formula	system	theory	remark	substrate workfunction (WF) before SAM deposition [eV]
(111) face of bare gold	ordered monolayer of the alcohol C4H10O (R-OH → RO* + ½ H2, R = butyl), 5.49 molecules/nm², 2 per cell	optB88-vdW on rev-vdW-DF2 geometries	not checked against measurements; noisy by about 0.05 eV; without the herringbone reconstruction	5.49